Crystal  Space group  System  Theory  Calculated band gap [eV]
rhombohedral indium bismuth selenide InBiSe2 (10-10) surface  R-3m  t_film = 8.5 Å  r2SCAN meta-GGA  0.46